Simulation summary

compound & symmetry & case & method & mean distance to the nearest neighbour [Å] & shortest distance from Mn to its first shell of neighbours [Å] & longest distance from Mn to its first shell of neighbours [Å] \\
\hline
tetragonal ordered Mn3In0.5Ga0.5N & P4/mmm & under biaxial strain of -4.5% in the (001) plane, other dimensions fixed & DFT (PBEsol) & 1.972 & 1.804 & 1.907 \\